scission of surface-bound CH3OH into surface-bound CH3 and OH on Mo(110) predosed with O to 8.0 atoms/nm², 1.12 nm² cell / r²SCAN+rVV10//rev-vdW-DF2 (remark: the same calculation in rev-vdW-DF2 missed its lab check on clean surfaces' barriers) / activation barrier from the adsorbed reactant: 1.13 eV / reverse activation barrier from the separately adsorbed products: 2.60 eV / energy of the transition state less that on the clean surface, both relative to the gas: -0.11 eV
a free-standing (-111) film of 5 cation layers cut from monoclinic (P21/c) HfO2, with 1 HF taken up on each face per 44 Å² cell / r²SCAN on r²SCAN+rVV10 geometries (remark: not checked against measurements; sensitive to the arrangement of H) / magnitude of the difference between its faces' vacuum levels: 0.00 eV
α-quartz germanium(IV) oxide (P3121), Y dopant on a Ge site paired with an Y dopant on a Ge site (Y_Ge–Y_Ge), charge -1, spin 1/2, about C1 symmetry, nucleus: O with 2 Ge at 1.73 to 1.80 Å, 2.53 Å from the atom with the most spin / HSE06 (remark: this charge is never the stable one) / principal ¹⁷O hyperfine value (smallest in size): 13.0 MHz / principal ¹⁷O hyperfine value (middle in size): -13.3 MHz / principal ¹⁷O hyperfine value (largest in size): 13.4 MHz / core-polarization part of the isotropic ¹⁷O hyperfine coupling: 7.08 MHz
a-SiO2 terminated by OSi(CH3)3 (2.1 nm⁻²) and OH (2.1 nm⁻²), F atom (bonded to Mo; one of 6 alike) of intact adsorbed MoF6, coverage 0.69 per nm² / r²SCAN ΔSCF on r²SCAN+rVV10 geometries (remark: its lab check passed, but had no case like this; one small patch, and a learned potential made the glass; the surface is metastable, as it has a lower form; at best metastable, as a reacted form is lower; less sure, as electrons probably drifted into a level that the hole pulls down) / core-level F 1s binding energy (from the vacuum level of the adsorbate-free surface, calibrated to one measured line): 690.89 eV
Al(CH3CH(CH2)CH3)2Br adsorbed on Al-terminated D0₂₃-ZrAl3(110) / optB88-vdW//rev-vdW-DF2 (remark: the same calculation in rev-vdW-DF2 missed its lab check on binding energies; some starts fell apart, so it may be short-lived) / harmonic free energy of adsorption at 10 Pa (200 °C): -0.27 eV / harmonic free energy of adsorption at 10 Pa (300 °C): 0.03 eV / harmonic free energy of adsorption at 10 Pa (400 °C): 0.33 eV
V_S–Te_S vacancy–substitution complex, coplanar, in isolated monolayer 2H-WS2 / HSE06 (remark: a lower bound, as the guest's own compounds aren't counted; not checked against measurements) / formation energy when neutral (W-rich, with Te from solid Te): 1.53 eV / formation energy when neutral (S-rich, with Te from solid Te): 4.27 eV
the aqueous equilibrium [Sn(NH3)(H2O)4]²⁺ + NH3 ⇌ [Sn(NH3)2(H2O)2]²⁺ + 2 H2O / LC-ωPBE-D3(BJ)/SMD//B3LYP-D4 with no outer waters (remark: the same calculation in ωB97M-V/SMD missed its lab check; the method's mean absolute error on like measurements is 10.4 log units) / log10 of the binding constant at 25 °C: 8.0
reaction Rh(C2H4)2(Cp)* → Rh(C2H4)2* + (Cp)* on Rh(111) precovered with 5.1 O per nm², 1.57 nm² cell / harmonic transition-state theory on RPBE//rev-vdW-DF2 (remark: any barrier to entering the layer is left out; only an estimate, as no saddle converged; may be too fast, as any rise to the separated fragments isn't counted) / log10 of the reaction probability per collision from the gas (300 °C, if the layer doesn't block it): -18.2